r²SCAN+rVV10 with HSE06 band edges run on zinc-blende InP (space group F-43m), Ge on P's site (remark: this method missed its lab check) finished: charge-state transition level (0/-1) referenced to the VBM = 0.24 eV, charge-state transition level (0/-1) under the CBM = 1.17 eV; vs experiment: InP (F-43m): defect level above the valence band 210 meV (for Ge, acceptor, P site); InP (zincblende, F-43m): defect level above the valence band 210 meV (for Ge, acceptor)
transition-state theory on HSE06-D3(BJ)//r²SCAN+rVV10 run on methylated amorphous SiO2 (a model of SiOCH), with 2.8 Si-CH3 and 1.4 OH per nm², bis(cyclopentadienyl)ruthenium adsorbed on a full inhibitor layer of (dimethylamino)trimethylsilane (bound by SiMe3(NMe2) + H* → SiC3H9* + C2H7N; 0.7 per nm²), 1.45 nm² cell, gas at 10 Pa (remark: not checked against measurements; one patch of a glass that a learned potential made; the slab may have a lower form; with estimated vibrations) finished: log10 of the equilibrium fractional coverage of the molecular (non-dissociated) precursor state at 250 °C, ignoring its reactions = -6.4